Relaxed structures from a DFT study of the intrinsic stacking fault on (111) in a random zinc-blende Cd0.75Hg0.25Te alloy

They can include metastable forms and reference structures, such as a clean host or a free molecule. Learned potentials proposed many of the starting structures, and made any amorphous part.

The alloy (54 Cd, 18 Hg and 72 Te atoms), relaxed in r2SCAN:
144
Lattice="13.919 -8.0361 0 0 16.0723 0 2.3198 1.3394 22.7488" pbc="T T T"
Cd 9.279 -2.679 0.473
Cd 13.92 -2.679 0.474
Cd 2.318 1.343 0.475
Hg 6.961 1.344 0.474
Cd 11.604 1.341 0.472
Cd 4.639 5.361 0.471
Cd 9.283 5.362 0.471
Hg 13.92 5.358 0.473
Cd 2.322 9.376 0.475
Cd 6.96 9.374 0.468
Cd 11.6 9.377 0.472
Hg 4.641 13.398 0.474
Te 9.279 -2.681 3.313
Te 13.919 -2.68 3.314
Te 2.319 1.339 3.314
Te 6.959 1.339 3.326
Te 11.592 1.333 3.311
Te 4.633 5.354 3.31
Te 9.287 5.351 3.31
Te 13.918 5.363 3.319
Te 2.32 9.37 3.313
Te 6.968 9.376 3.307
Te 11.599 9.374 3.312
Te 4.641 13.4 3.319
Cd 13.918 -5.358 4.262
Cd 6.963 -1.341 4.264
Cd 11.6 -1.344 4.264
Cd 4.639 2.678 4.265
Cd 9.279 2.677 4.266
Hg 13.918 2.677 4.265
Cd 2.318 6.696 4.266
Hg 6.961 6.694 4.262
Cd 11.596 6.698 4.266
Hg 4.641 10.713 4.263
Cd 9.283 10.715 4.267
Cd 2.32 14.733 4.267
Te 13.918 -5.366 7.107
Te 6.96 -1.346 7.111
Te 11.593 -1.339 7.108
Te 4.634 2.681 7.11
Te 9.284 2.68 7.111
Te 13.915 2.679 7.118
Te 2.322 6.693 7.11
Te 6.958 6.695 7.116
Te 11.598 6.695 7.111
Te 4.645 10.716 7.116
Te 9.28 10.714 7.111
Te 2.319 14.732 7.113
Cd 9.28 -2.68 8.065
Hg 13.917 -2.681 8.067
Cd 2.319 1.337 8.062
Hg 6.959 1.339 8.07
Cd 11.599 1.335 8.064
Cd 4.64 5.356 8.064
Cd 9.278 5.356 8.063
Cd 13.92 5.357 8.06
Hg 2.321 9.376 8.071
Cd 6.962 9.374 8.059
Cd 11.597 9.373 8.063
Cd 4.636 13.394 8.063
Te 9.279 -2.68 10.909
Te 13.918 -2.678 10.919
Te 2.319 1.346 10.906
Te 6.958 1.338 10.921
Te 11.592 1.334 10.908
Te 4.642 5.359 10.909
Te 9.279 5.357 10.909
Te 13.913 5.357 10.906
Te 2.32 9.374 10.92
Te 6.966 9.372 10.906
Te 11.6 9.374 10.908
Te 4.641 13.395 10.908
Cd 13.919 -5.359 11.855
Cd 6.959 -1.343 11.858
Cd 11.597 -1.341 11.858
Cd 4.637 2.68 11.854
Cd 9.28 2.68 11.856
Hg 13.917 2.678 11.867
Cd 2.322 6.692 11.856
Cd 6.96 6.697 11.857
Cd 11.598 6.696 11.857
Hg 4.641 10.715 11.868
Cd 9.281 10.715 11.856
Hg 2.317 14.731 11.862
Te 13.914 -5.36 14.695
Te 6.966 -1.341 14.696
Te 11.599 -1.339 14.699
Te 4.646 2.682 14.694
Te 9.279 2.679 14.696
Te 13.912 2.676 14.71
Te 2.322 6.706 14.696
Te 6.961 6.699 14.697
Te 11.598 6.698 14.697
Te 4.646 10.714 14.711
Te 9.281 10.718 14.696
Te 2.313 14.733 14.703
Cd 11.6 -4.016 15.645
Hg 4.637 -0.001 15.645
Cd 9.28 0.004 15.644
Cd 13.918 -0.005 15.647
Hg 2.322 4.019 15.645
Cd 6.963 4.02 15.644
Cd 11.593 4.022 15.645
Cd 4.642 8.033 15.649
Cd 9.279 8.039 15.64
Cd 13.914 8.039 15.648
Cd 6.963 12.058 15.647
Hg 2.319 12.053 15.653
Te 11.599 -4.016 18.485
Te 4.631 -0.004 18.49
Te 9.278 -0.004 18.482
Te 13.928 -0.006 18.485
Te 2.32 4.017 18.494
Te 6.954 4.023 18.482
Te 11.601 4.02 18.484
Te 4.641 8.036 18.488
Te 13.916 8.035 18.486
Te 9.279 8.05 18.48
Te 2.318 12.052 18.503
Te 6.96 12.056 18.487
Cd 9.279 -2.678 19.434
Cd 13.917 -2.681 19.434
Cd 2.315 1.338 19.431
Hg 6.958 1.341 19.433
Hg 11.598 1.338 19.435
Cd 4.639 5.359 19.435
Hg 9.278 5.362 19.431
Cd 13.917 5.359 19.435
Cd 2.321 9.372 19.438
Cd 6.958 9.378 19.434
Cd 11.6 9.378 19.432
Cd 4.642 13.393 19.433
Te 9.286 -2.681 22.272
Te 13.921 -2.677 22.275
Te 2.321 1.348 22.271
Te 6.958 1.346 22.277
Te 11.605 1.338 22.28
Te 4.641 5.359 22.275
Te 9.281 5.367 22.277
Te 13.914 5.355 22.273
Te 2.323 9.375 22.278
Te 6.961 9.378 22.274
Te 11.602 9.378 22.272
Te 4.642 13.39 22.272

The alloy (54 Cd, 18 Hg and 72 Te atoms), relaxed in r2SCAN:
144
Lattice="13.919 -8.0361 0 0 16.0723 0 -2.3198 1.3394 22.7486" pbc="T T T"
Cd 11.598 -6.696 0.473
Hg 4.639 -2.675 0.473
Cd 9.277 -2.679 0.474
Cd 2.316 1.343 0.476
Hg 6.959 1.344 0.474
Cd 11.602 1.341 0.475
Cd -0.001 5.357 0.473
Cd 4.637 5.361 0.471
Cd 9.28 5.362 0.473
Cd 2.32 9.376 0.473
Cd 6.957 9.374 0.468
Hg -0.001 13.394 0.473
Te 11.601 -6.698 3.312
Te 4.642 -2.674 3.319
Te 9.28 -2.68 3.314
Te 2.32 1.339 3.315
Te 6.96 1.338 3.325
Te 11.594 1.334 3.313
Te 0.001 5.356 3.313
Te 4.635 5.353 3.311
Te 9.288 5.351 3.311
Te 2.322 9.368 3.31
Te 6.968 9.376 3.307
Te 0 13.399 3.318
Cd 9.283 -5.356 4.265
Cd 2.321 -1.338 4.264
Cd 6.965 -1.343 4.264
Cd 11.6 -1.342 4.263
Cd 0.001 2.678 4.263
Cd 4.639 2.678 4.265
Cd 9.282 2.677 4.269
Cd 2.321 6.694 4.269
Hg 6.962 6.694 4.261
Cd 11.597 6.699 4.268
Hg 0.001 10.714 4.264
Hg 4.643 10.712 4.262
Te 6.954 -1.339 7.111
Te 11.603 -1.344 7.108
Te -0.006 2.681 7.108
Te 4.644 2.679 7.11
Te 9.275 2.679 7.113
Te 2.319 6.694 7.112
Te 6.959 6.694 7.116
Te 11.598 6.696 7.113
Te 0.006 10.716 7.117
Te 4.64 10.714 7.118
Te 9.279 10.707 7.108
Te 2.321 14.726 7.11
Cd 4.641 -2.681 8.066
Hg 9.278 -2.679 8.067
Hg 2.317 1.339 8.069
Cd 6.962 1.337 8.065
Hg 11.601 1.338 8.071
Cd 0.002 5.356 8.066
Cd 4.637 5.355 8.062
Cd 9.281 5.356 8.06
Cd 2.321 9.371 8.061
Cd 6.96 9.374 8.061
Cd 11.6 9.373 8.062
Cd -0.003 13.394 8.062
Te 11.598 -6.69 10.906
Te 9.278 -2.678 10.919
Te 2.317 1.339 10.92
Te 6.951 1.334 10.908
Te 11.598 1.338 10.919
Te 0.001 5.359 10.909
Te 4.639 5.357 10.909
Te 9.273 5.357 10.906
Te 2.326 9.372 10.907
Te 6.959 9.374 10.908
Te 0 13.395 10.908
Te 4.638 13.392 10.91
Cd 6.956 -1.341 11.859
Cd 11.6 -1.343 11.856
Cd -0.004 2.68 11.854
Cd 4.639 2.681 11.856
Hg 9.276 2.678 11.866
Cd 2.32 6.697 11.857
Cd 6.957 6.697 11.857
Hg 11.595 6.695 11.862
Hg 0 10.716 11.867
Cd 4.641 10.715 11.856
Cd 9.278 10.713 11.856
Cd 2.317 14.73 11.857
Te 2.325 -1.34 14.696
Te 6.958 -1.339 14.699
Te 11.6 -1.33 14.696
Te 0.006 2.682 14.693
Te 4.638 2.679 14.696
Te 9.271 2.676 14.709
Te 2.32 6.698 14.697
Te 6.957 6.698 14.697
Te 11.591 6.697 14.703
Te 0.004 10.714 14.71
Te 4.64 10.717 14.696
Te 9.274 10.713 14.696
Cd 6.96 -4.016 15.646
Hg 11.601 -4.017 15.644
Cd 4.64 0.004 15.644
Cd 9.277 -0.004 15.647
Cd 2.323 4.02 15.644
Cd 6.952 4.022 15.644
Cd 0.002 8.033 15.648
Cd 4.639 8.039 15.641
Cd 9.274 8.039 15.648
Cd 2.323 12.058 15.647
Hg -0.004 16.072 15.644
Hg 11.597 4.017 15.652
Te 6.962 -4.016 18.486
Te 11.602 -4.019 18.493
Te 4.641 -0.004 18.483
Te 9.291 -0.006 18.485
Te 2.317 4.023 18.482
Te 6.965 4.02 18.484
Te 11.6 4.016 18.503
Te 0.003 8.036 18.488
Te 4.642 8.05 18.48
Te 9.279 8.035 18.487
Te 2.323 12.056 18.487
Te -0.005 16.068 18.49
Cd 4.642 -2.678 19.434
Cd 9.281 -2.681 19.434
Hg 2.321 1.341 19.433
Hg 6.961 1.338 19.435
Cd 11.603 1.336 19.437
Cd 0.002 5.359 19.435
Hg 4.641 5.362 19.431
Cd 9.279 5.359 19.435
Cd 2.321 9.378 19.433
Cd 6.963 9.378 19.433
Cd 11.597 9.374 19.431
Cd 0.005 13.393 19.432
Te 11.598 -6.688 22.271
Te 4.644 -2.681 22.272
Te 9.278 -2.677 22.275
Te 2.316 1.346 22.277
Te 6.963 1.338 22.28
Te 11.599 1.339 22.277
Te -0.002 5.359 22.275
Te 4.639 5.367 22.277
Te 9.271 5.355 22.274
Te 2.319 9.377 22.272
Te 6.96 9.378 22.273
Te -0.001 13.389 22.272

The alloy (54 Cd, 18 Hg and 72 Te atoms), relaxed in r2SCAN:
144
Lattice="13.919 -8.0361 0 0 16.0723 0 0 -2.6787 22.7486" pbc="T T T"
Cd 11.599 -6.698 0.474
Hg 4.641 -2.677 0.475
Cd 9.278 -2.681 0.473
Cd 2.318 1.341 0.475
Hg 6.96 1.342 0.474
Cd 11.603 1.339 0.474
Cd -0.001 5.355 0.475
Cd 4.638 5.358 0.472
Cd 9.281 5.359 0.471
Cd 2.32 9.373 0.473
Cd 6.958 9.371 0.468
Hg 0 13.391 0.473
Te 11.6 -6.698 3.313
Te 4.641 -2.673 3.321
Te 9.28 -2.679 3.313
Te 2.32 1.34 3.314
Te 6.96 1.339 3.325
Te 11.592 1.334 3.312
Te 0 5.357 3.315
Te 4.634 5.353 3.311
Te 9.288 5.351 3.31
Te 2.32 9.368 3.311
Te 6.967 9.376 3.306
Te 0 13.399 3.319
Cd 9.283 -5.358 4.265
Cd 2.321 -1.339 4.265
Cd 6.963 -1.342 4.265
Cd 11.601 -1.343 4.266
Cd -0.001 2.678 4.261
Cd 4.639 2.679 4.267
Cd 9.28 2.678 4.268
Cd 2.319 6.694 4.268
Hg 6.962 6.695 4.261
Cd 11.596 6.699 4.264
Hg 0 10.714 4.266
Hg 4.641 10.713 4.261
Te 9.274 -5.355 7.109
Te 2.316 -1.336 7.11
Te 6.964 -1.337 7.111
Te 11.595 -1.338 7.11
Te 0.003 2.675 7.107
Te 4.639 2.677 7.112
Te 9.278 2.678 7.113
Te 2.326 6.699 7.111
Te 6.959 6.696 7.116
Te 11.598 6.689 7.109
Te -0.001 10.715 7.121
Te 4.64 10.709 7.115
Hg 11.597 -6.698 8.066
Hg 4.639 -2.681 8.07
Cd 9.281 -2.68 8.064
Cd 2.321 1.339 8.065
Cd 6.958 1.339 8.065
Cd 11.599 1.337 8.06
Hg 0.001 5.357 8.071
Cd 4.639 5.355 8.06
Cd 9.278 5.357 8.063
Cd 2.317 9.374 8.062
Cd 6.963 9.375 8.062
Cd 0.001 13.393 8.062
Te 11.598 -6.696 10.918
Te 4.638 -2.68 10.922
Te 9.271 -2.685 10.907
Te 2.322 1.341 10.909
Te 6.959 1.339 10.909
Te 11.593 1.339 10.906
Te 0 5.356 10.918
Te 4.647 5.354 10.906
Te 9.28 5.356 10.909
Te 2.321 9.377 10.908
Te 6.958 9.374 10.908
Te -0.001 13.4 10.907
Cd 9.276 -5.36 11.858
Cd 2.316 -1.338 11.855
Cd 6.96 -1.338 11.856
Hg 11.596 -1.34 11.865
Cd 0.002 2.675 11.855
Cd 4.64 2.679 11.857
Cd 9.278 2.678 11.857
Hg 13.916 2.677 11.863
Hg 2.321 6.698 11.866
Cd 6.961 6.697 11.856
Cd 11.598 6.696 11.856
Cd 4.639 10.712 11.858
Te 9.279 -5.358 14.698
Te 2.326 -1.336 14.694
Te 6.959 -1.339 14.697
Te 11.592 -1.343 14.709
Te 0.001 2.687 14.695
Te 4.64 2.68 14.697
Te 9.278 2.679 14.697
Te 13.912 2.678 14.704
Te 2.325 6.695 14.71
Te 6.961 6.699 14.696
Te 11.594 6.694 14.696
Te 4.646 10.713 14.697
Cd 6.96 -4.015 15.644
Cd 11.598 -4.023 15.646
Hg 0.002 0.002 15.645
Cd 4.643 0.002 15.645
Cd 9.273 0.003 15.644
Cd 2.322 4.015 15.648
Cd 6.959 4.02 15.64
Cd 11.594 4.02 15.648
Cd 4.643 8.04 15.647
Cd 9.28 8.038 15.646
Hg 2.317 12.053 15.645
Hg 13.917 -0.002 15.652
Te 6.959 -4.02 18.483
Te 11.609 -4.021 18.485
Te 0.001 0.002 18.494
Te 4.636 0.007 18.482
Te 9.283 0.005 18.483
Te 2.322 4.02 18.488
Te 6.961 4.035 18.48
Te 11.598 4.019 18.487
Te 0 8.037 18.502
Te 4.641 8.04 18.487
Te 9.281 8.041 18.486
Te 2.313 12.053 18.49
Cd 11.599 -6.696 19.435
Hg 4.639 -2.675 19.433
Hg 9.28 -2.678 19.435
Cd 2.32 1.343 19.435
Hg 6.96 1.347 19.431
Cd 11.598 1.343 19.435
Cd 0.002 5.356 19.437
Cd 4.639 5.361 19.433
Cd 9.282 5.362 19.433
Cd 13.916 5.358 19.431
Cd 2.324 9.377 19.432
Cd 6.96 9.378 19.434
Te 11.599 -6.698 22.275
Te 4.637 -2.675 22.277
Te 9.284 -2.682 22.28
Te 2.319 1.339 22.275
Te 6.959 1.347 22.276
Te 11.593 1.334 22.273
Te 0 5.354 22.277
Te 4.639 5.356 22.273
Te 9.281 5.357 22.272
Te 2.321 9.369 22.272
Te 6.965 9.37 22.273
Te 0 13.399 22.272

The alloy (54 Cd, 18 Hg and 72 Te atoms), relaxed in r2SCAN:
144
Lattice="13.919 -8.0361 0 0 16.0723 0 -2.3198 1.3394 22.7482" pbc="T T T"
Cd 11.6 -6.697 0.474
Hg 4.642 -2.676 0.475
Cd 9.279 -2.68 0.473
Cd 2.319 1.342 0.476
Hg 6.962 1.343 0.475
Cd 11.604 1.34 0.474
Cd 0.001 5.355 0.473
Cd 4.64 5.359 0.471
Cd 9.282 5.361 0.473
Cd 2.322 9.374 0.474
Cd 6.959 9.373 0.469
Hg 0.001 13.393 0.474
Te 11.598 -6.696 3.314
Te 4.639 -2.673 3.32
Te 9.278 -2.678 3.313
Te 2.318 1.341 3.314
Te 6.959 1.34 3.326
Te 11.592 1.335 3.313
Te 0 5.357 3.313
Te 4.633 5.354 3.311
Te 9.286 5.352 3.312
Te 2.318 9.37 3.312
Te 6.965 9.377 3.308
Te -0.002 13.402 3.32
Cd 9.281 -5.355 4.26
Cd 2.321 -1.337 4.26
Cd 6.961 -1.34 4.26
Cd 11.601 -1.342 4.257
Cd -0.003 2.68 4.26
Cd 4.638 2.678 4.261
Cd 9.279 2.679 4.266
Cd 2.318 6.696 4.263
Hg 6.96 6.696 4.259
Cd 11.595 6.7 4.265
Hg -0.002 10.716 4.263
Hg 4.64 10.712 4.261
Te 6.967 -1.346 7.1
Te 11.594 -1.338 7.096
Te 0.006 2.673 7.099
Te 4.639 2.684 7.1
Te 9.279 2.677 7.105
Te 2.327 6.691 7.1
Te 6.959 6.694 7.107
Te 11.6 6.695 7.104
Te 0 10.721 7.109
Te 4.641 10.712 7.11
Te 9.271 10.709 7.098
Te 2.314 14.729 7.1
Hg 11.598 -4.02 8.048
Cd 6.959 -4.019 8.055
Hg 4.641 -0.002 8.052
Cd 9.278 0.001 8.056
Cd 2.317 4.017 8.056
Cd 6.961 4.014 8.052
Cd 11.596 4.017 8.053
Hg 0.001 8.035 8.052
Cd 4.639 8.034 8.052
Cd 9.281 8.033 8.05
Cd 2.323 12.053 8.053
Cd -0.002 16.071 8.056
Te 6.959 -4.019 10.901
Te 11.599 -4.02 10.904
Te 0.005 0.001 10.899
Te 4.64 -0.001 10.906
Te 9.279 -0.007 10.898
Te 2.319 4.017 10.9
Te 6.954 4.021 10.897
Te 11.6 4.015 10.9
Te 0.001 8.03 10.904
Te 4.639 8.037 10.9
Te 9.272 8.039 10.896
Te 2.326 12.056 10.899
Cd 9.281 -5.357 11.849
Cd 11.599 -1.341 11.849
Cd -0.002 2.676 11.848
Cd 4.639 2.678 11.848
Cd 6.96 -1.34 11.851
Hg 9.279 2.679 11.857
Cd 2.323 6.695 11.851
Cd 6.958 6.697 11.852
Hg 11.597 6.695 11.854
Hg 0.002 10.713 11.862
Cd 4.641 10.714 11.853
Cd 2.318 14.731 11.851
Te 2.323 -1.34 14.696
Te 6.958 -1.339 14.697
Te 11.6 -1.332 14.695
Te 0.003 2.681 14.694
Te 4.638 2.678 14.694
Te 9.272 2.675 14.707
Te 2.321 6.698 14.697
Te 6.959 6.698 14.696
Te 11.593 6.696 14.703
Te 0.003 10.714 14.71
Te 4.64 10.717 14.697
Te 9.276 10.714 14.695
Cd 6.961 -4.016 15.644
Cd 4.639 0.003 15.643
Cd 9.278 -0.005 15.645
Cd 2.322 4.019 15.643
Cd 6.953 4.021 15.643
Cd 0.001 8.033 15.648
Cd 4.64 8.038 15.641
Cd 9.275 8.039 15.647
Cd 2.321 12.059 15.647
Hg 11.601 -4.016 15.651
Hg 11.596 4.017 15.655
Hg -0.005 16.072 15.65
Te 6.96 -4.015 18.485
Te 11.6 -4.017 18.497
Te 4.639 -0.003 18.482
Te 9.289 -0.005 18.483
Te 2.316 4.024 18.481
Te 6.963 4.021 18.482
Te 11.598 4.018 18.503
Te 0.002 8.037 18.487
Te 9.277 8.036 18.486
Te 4.64 8.051 18.48
Te 2.321 12.057 18.487
Te -0.007 16.069 18.494
Cd 4.64 -2.677 19.434
Cd 9.278 -2.679 19.434
Hg 2.32 1.342 19.434
Hg 6.959 1.339 19.434
Cd 11.601 1.336 19.437
Cd 0.002 5.36 19.435
Hg 4.64 5.363 19.431
Cd 9.277 5.36 19.435
Cd 2.319 9.378 19.433
Cd 6.961 9.38 19.433
Cd 11.595 9.375 19.432
Cd 0.003 13.393 19.433
Te 11.6 -6.69 22.272
Te 4.647 -2.683 22.272
Te 9.281 -2.679 22.275
Te 2.319 1.344 22.278
Te 6.966 1.337 22.279
Te 11.601 1.337 22.277
Te 0.002 5.358 22.275
Te 4.642 5.366 22.277
Te 9.274 5.353 22.273
Te 2.321 9.376 22.273
Te 6.962 9.376 22.273
Te 0.002 13.388 22.273

The alloy (54 Cd, 18 Hg and 72 Te atoms), relaxed in r2SCAN:
144
Lattice="13.919 -8.0361 0 0 16.0723 0 0 -2.6787 22.7485" pbc="T T T"
Cd 11.598 -6.694 0.473
Hg 4.641 -2.674 0.475
Cd 9.278 -2.678 0.473
Cd 2.318 1.344 0.475
Hg 6.961 1.345 0.474
Cd 11.603 1.342 0.474
Cd -0.001 5.358 0.474
Cd 4.638 5.361 0.472
Cd 9.281 5.363 0.472
Cd 2.32 9.376 0.475
Cd 6.958 9.375 0.468
Hg 0 13.395 0.474
Te 11.599 -6.698 3.312
Te 4.641 -2.675 3.32
Te 9.28 -2.681 3.313
Te 2.321 1.339 3.314
Te 6.961 1.337 3.325
Te 11.594 1.332 3.313
Te 9.288 5.35 3.311
Te 0.001 5.354 3.314
Te 4.634 5.352 3.312
Te 2.319 9.368 3.313
Te 6.965 9.374 3.308
Te 0 13.399 3.319
Cd 9.282 -5.359 4.259
Cd 2.322 -1.338 4.261
Cd 6.962 -1.343 4.26
Cd 11.602 -1.345 4.259
Cd -0.001 2.677 4.258
Cd 4.64 2.676 4.261
Cd 9.281 2.677 4.264
Cd 2.319 6.694 4.264
Hg 6.962 6.693 4.259
Cd 11.596 6.698 4.262
Hg -0.001 10.715 4.263
Hg 4.64 10.711 4.261
Te 9.27 -5.364 7.097
Te 2.313 -1.343 7.1
Te 6.966 -1.345 7.101
Te 11.593 -1.338 7.098
Te 0.006 2.674 7.098
Te 4.64 2.686 7.1
Te 9.279 2.678 7.103
Te 2.325 6.692 7.101
Te 6.959 6.694 7.108
Te 11.599 6.697 7.101
Te -0.001 10.723 7.109
Te 4.64 10.714 7.11
Hg 11.597 -4.02 8.047
Cd 13.917 -8.036 8.055
Cd 6.959 -4.019 8.056
Hg 4.641 0 8.051
Cd 9.278 0.001 8.056
Cd 2.317 4.018 8.054
Cd 6.961 4.015 8.054
Cd 11.595 4.019 8.052
Hg -0.001 8.036 8.054
Cd 4.638 8.034 8.05
Cd 9.28 8.034 8.052
Cd 2.323 12.054 8.055
Te 13.918 -8.037 10.9
Te 6.959 -4.018 10.901
Te 11.599 -4.026 10.9
Te 4.639 0 10.906
Te 9.275 0.004 10.899
Te 2.32 4.012 10.897
Te 6.96 4.019 10.9
Te 11.592 4.022 10.898
Te -0.001 8.034 10.905
Te 4.644 8.039 10.897
Te 9.279 8.036 10.898
Te 2.324 12.056 10.9
Cd 9.277 -5.358 11.849
Cd 2.316 -1.34 11.848
Cd 6.962 -1.34 11.849
Cd 0.002 2.676 11.848
Cd 4.641 2.681 11.85
Hg 11.598 -1.344 11.857
Cd 9.279 2.68 11.853
Hg 2.32 6.696 11.859
Cd 6.959 6.697 11.85
Cd 11.6 6.698 11.851
Hg -0.001 10.713 11.856
Cd 4.638 10.714 11.853
Te 9.279 -5.357 14.696
Te 2.324 -1.337 14.694
Te 6.959 -1.34 14.695
Te 11.593 -1.343 14.708
Te 0.001 2.685 14.694
Te 4.641 2.68 14.696
Te 9.279 2.679 14.698
Te 13.913 2.677 14.705
Te 2.324 6.695 14.709
Te 6.96 6.699 14.696
Te 11.597 6.695 14.696
Te 4.643 10.714 14.697
Cd 6.959 -4.016 15.643
Cd 11.598 -4.024 15.646
Cd 4.642 0.001 15.643
Cd 9.273 0.002 15.644
Cd 2.321 4.014 15.647
Cd 6.959 4.02 15.64
Cd 11.595 4.021 15.648
Cd 4.642 8.039 15.646
Cd 9.281 8.038 15.644
Hg 0.003 0.002 15.651
Hg 13.917 -0.003 15.657
Hg 2.316 12.053 15.651
Te 6.959 -4.022 18.482
Te 11.609 -4.024 18.484
Te 0.001 0 18.497
Te 4.636 0.005 18.481
Te 9.283 0.002 18.483
Te 2.322 4.018 18.487
Te 6.96 4.032 18.48
Te 11.598 4.017 18.487
Te 0 8.034 18.505
Te 4.641 8.037 18.486
Te 9.28 8.038 18.484
Te 2.313 12.051 18.494
Cd 11.598 -6.698 19.434
Hg 4.641 -2.676 19.434
Hg 9.279 -2.68 19.434
Cd 2.322 1.342 19.435
Hg 6.96 1.345 19.431
Cd 11.597 1.341 19.436
Cd 0.002 5.353 19.437
Cd 4.639 5.359 19.433
Cd 9.282 5.361 19.433
Cd 13.915 5.356 19.433
Cd 2.324 9.374 19.433
Cd 6.96 9.376 19.434
Te 11.599 -6.694 22.275
Te 4.638 -2.671 22.278
Te 9.284 -2.679 22.28
Te 2.32 1.342 22.275
Te 11.593 1.337 22.274
Te 6.96 1.35 22.277
Te 0.001 5.358 22.277
Te 4.639 5.36 22.273
Te 9.28 5.361 22.273
Te 2.321 9.372 22.273
Te 6.965 9.374 22.272
Te 0 13.403 22.273

The alloy (54 Cd, 18 Hg and 72 Te atoms), relaxed in r2SCAN:
144
Lattice="13.919 -8.0361 0 0 16.0723 0 2.3198 1.3394 22.7484" pbc="T T T"
Cd 9.276 -2.68 0.472
Cd 13.917 -2.681 0.473
Cd 2.317 1.342 0.476
Hg 6.959 1.343 0.474
Cd 11.602 1.34 0.473
Cd 4.637 5.359 0.471
Cd 9.28 5.361 0.472
Hg 13.918 5.357 0.474
Cd 2.319 9.374 0.475
Cd 6.957 9.373 0.469
Cd 11.597 9.376 0.473
Hg 4.639 13.396 0.476
Te 9.281 -2.679 3.313
Te 13.921 -2.679 3.313
Te 2.322 1.341 3.315
Te 6.961 1.34 3.326
Te 11.595 1.335 3.312
Te 4.636 5.355 3.311
Te 9.289 5.352 3.311
Te 13.921 5.366 3.32
Te 2.321 9.371 3.313
Te 6.967 9.377 3.309
Te 11.602 9.376 3.312
Te 4.643 13.399 3.321
Cd 13.919 -5.356 4.259
Cd 6.964 -1.34 4.26
Cd 11.603 -1.342 4.257
Cd 4.641 2.679 4.261
Cd 9.282 2.679 4.264
Hg 13.919 2.68 4.263
Cd 2.32 6.697 4.263
Hg 6.963 6.696 4.259
Cd 11.598 6.7 4.262
Hg 4.642 10.713 4.263
Cd 9.284 10.716 4.26
Cd 2.324 14.736 4.263
Te 13.925 -5.362 7.098
Te 6.966 -1.345 7.1
Te 11.592 -1.338 7.096
Te 4.639 2.686 7.1
Te 9.279 2.677 7.103
Te 13.918 2.685 7.109
Te 2.325 6.691 7.1
Te 6.959 6.694 7.108
Te 11.599 6.695 7.101
Te 4.64 10.713 7.112
Te 9.271 10.707 7.098
Te 2.313 14.729 7.103
Hg 11.597 -4.02 8.047
Hg 4.64 -0.001 8.053
Cd 9.278 0.001 8.057
Hg 13.917 -0.001 8.052
Cd 2.316 4.017 8.057
Cd 6.961 4.015 8.053
Cd 11.595 4.018 8.053
Cd 4.639 8.035 8.05
Cd 9.281 8.033 8.053
Cd 13.917 8.036 8.054
Cd 2.323 12.053 8.053
Cd 6.958 12.053 8.054
Te 11.599 -4.02 10.903
Te 4.643 0.001 10.905
Te 9.279 0.001 10.901
Te 13.918 -0.008 10.904
Te 2.317 4.017 10.9
Te 6.959 4.018 10.899
Te 11.593 4.021 10.898
Te 4.64 8.03 10.897
Te 9.279 8.035 10.899
Te 13.911 8.038 10.897
Te 2.318 12.051 10.901
Te 6.965 12.056 10.898
Cd 11.595 -1.341 11.85
Cd 4.636 2.681 11.847
Cd 2.322 6.694 11.85
Cd 9.279 10.713 11.85
Cd 13.92 -5.359 11.85
Cd 6.96 -1.341 11.851
Cd 9.279 2.679 11.851
Hg 13.917 2.675 11.86
Cd 6.959 6.697 11.85
Cd 11.598 6.696 11.853
Hg 4.64 10.715 11.86
Hg 2.32 14.73 11.854
Te 13.916 -5.358 14.696
Te 6.963 -1.34 14.696
Te 11.598 -1.339 14.697
Te 4.644 2.68 14.694
Te 9.279 2.678 14.696
Te 13.913 2.676 14.709
Te 2.321 6.704 14.695
Te 6.961 6.698 14.696
Te 11.599 6.698 14.697
Te 4.644 10.713 14.709
Te 9.28 10.717 14.695
Te 2.314 14.732 14.704
Cd 11.6 -4.016 15.644
Cd 9.278 0.003 15.643
Cd 13.918 -0.005 15.646
Cd 6.962 4.019 15.643
Cd 11.593 4.021 15.644
Cd 4.642 8.033 15.647
Cd 9.279 8.038 15.64
Cd 13.916 8.039 15.648
Cd 6.961 12.058 15.646
Hg 4.635 -0.001 15.651
Hg 2.323 4.02 15.65
Hg 2.319 12.053 15.656
Te 11.6 -4.015 18.485
Te 4.633 -0.003 18.494
Te 9.279 -0.003 18.482
Te 13.929 -0.005 18.484
Te 2.322 4.019 18.497
Te 6.956 4.024 18.481
Te 11.603 4.021 18.483
Te 4.643 8.037 18.487
Te 13.918 8.036 18.487
Te 9.281 8.051 18.48
Te 2.32 12.053 18.504
Te 6.961 12.057 18.486
Cd 9.28 -2.677 19.434
Cd 13.918 -2.679 19.434
Cd 2.316 1.339 19.433
Hg 6.96 1.342 19.434
Hg 11.599 1.339 19.434
Cd 4.642 5.361 19.435
Hg 9.28 5.363 19.431
Cd 13.918 5.36 19.435
Cd 2.323 9.372 19.437
Cd 6.96 9.378 19.433
Cd 11.601 9.379 19.433
Cd 4.644 13.393 19.434
Te 9.283 -2.683 22.272
Te 13.918 -2.679 22.274
Te 2.319 1.347 22.273
Te 6.956 1.344 22.278
Te 11.602 1.337 22.279
Te 4.639 5.358 22.275
Te 9.278 5.366 22.276
Te 13.912 5.353 22.274
Te 2.319 9.374 22.277
Te 6.958 9.376 22.273
Te 11.599 9.376 22.273
Te 4.639 13.388 22.273
